Computed values

r2SCAN meta-GGA run on interstitial C solute at the asymmetric 53° boundary with planes (12 -10 -2 3) and (-4 -6 10 13) in hcp Ru, MLFF-screened site, rank 24 out of 123 counting from the most stable, areal solute concentration 0.77 atoms/nm² finished: shortest C-Ru contact = 1.95 Å, net atomic charge of the C solute from Bader analysis = -0.81 e, atomic volume of the C solute (Voronoi) = 9.1 Å³